First-principles data

HSE06 predicts that Rh5Ta3 (space group No. 65) ((001) biaxial strain, ε = -1.6%) has an average volume per atom of 14.9 Å^3/atom.
SevenNet-0 (machine-learned potential) predicts that CdHg5S4Te2 (space group No. 156) has an average volume per atom of 30.0 Å^3/atom.